Q: What does DFT (LDA) give for Na3TaS4 in No. 215 (remark: doubtful)?
A: The me* is 2.00 m₀.

Q: What does DFT (PBEsol) give for WMoRuNi in No. 25?
A: The formation energy per atom is 0.0 eV atom⁻¹.

Q: What does DFT (r2SCAN) give for Al5N2Sb3 in No. 44?
A: The volumetric mass density is 4.463 g/cm^3 and the average nearest-neighbor distance is 2.153 Å.

Task: estimate the DFT (r2SCAN) result for LaInO3 in P63/mmc (+2.4% biaxial strain in the (0001) plane).
Answer: strain energy Es 9.632 meV atom⁻¹ and average of the two in-plane principal stresses (tension taken as positive) 4.047 GPa

Task: estimate the DFT (r2SCAN) result for damiaoite (PtIn2) (under uniaxial strain of +1.5% in the [110] direction) (remark: without LO-TO splitting).
Answer: highest-frequency Γ mode without LO–TO splitting 138 cm-1

Task: estimate the r²SCAN+D3(BJ) result for NbOIBr in No. 1.
Answer: me* 1.01 m₀

Q: What does PET-MAD-S 1.6 (machine-learned potential) give for RaPtBr6 in No. 166 (remark: without LO-TO splitting)?
A: The highest-frequency Γ mode without LO–TO splitting is 202 cm-1.

Q: What does DFT (r2SCAN) give for CrWCl2F4 in No. 12 (remark: doubtful: it includes the strain energy of another functional's geometry)?
A: The formation energy referenced to the R-3 phases of CrWF6 and CrWCl6 is 6.900 meV atom⁻¹.

Task: estimate the SCAN result for Zr2CSb in No. 194 (remark: doubtful: it includes the strain energy of another functional's geometry).
Answer: formation energy per atom -0.9 eV atom⁻¹

Task: estimate the PET-OMat-S (machine-learned potential) result for Ga2AlBP4 in No. 111.
Answer: formation energy per atom -0.3 eV atom⁻¹

Task: estimate the DFT (PBEsol) result for GaSiP in No. 160.
Answer: formation energy per atom -0.2 eV atom⁻¹

Task: estimate the DFT (r2SCAN) result for chalcopyrite BeGeN2 (+1.6% biaxial strain in (100), no Poisson relaxation).
Answer: average nearest-neighbor distance 1.817 Å, shortest Be nearest-neighbour distance 1.797 Å and longest center-to-vertex distance in the Be coordination polyhedron 1.799 Å